Q: What does DFT-HSE06 give for the Nb$_\text{Hf}$-Si$_\text{Hf}$ associate in monoclinic HfO$_{2}$ (charge -2, spin 1/2, about C1 symmetry, nucleus: Nb with 7 O at 2.09 to 2.30 Å, part of the defect and with the most spin) (remark: not checked against measurements; may be spin-contaminated)?
A: The ⁹³Nb quadrupole coupling constant e²Qq/h is -43.7 MHz and the electric field gradient asymmetry parameter is 0.75.

Q: What does DD-PBE0 on HSE06 geometries give for Nb on Zr's site next to interstitial H in monoclinic ZrO2 (P21/c) (charge -1, spin 1/2, about C1 symmetry, nucleus: Nb with 1 H at 1.77 Å and 7 O at 2.08 to 2.34 Å, part of the defect and with the most spin) (remark: not checked against measurements)?
A: The ⁹³Nb quadrupole coupling constant e²Qq/h is -47.2 MHz.